Q: What does r²SCAN+rVV10 on rev-vdW-DF2 geometries give for an ordered monolayer of the alkyne C20H38 (R-C≡CH → RCC* + ½ H2, R = octadecyl) on bare Cu(111) substrate (4.55 molecules per nm², 1 per cell) (remark: not checked against measurements)?
A: The average reaction energy per adsorbate (uncoated surface and gas as reference, negative = favourable) is -2.41 eV and the substrate work function before coating is 4.96 eV.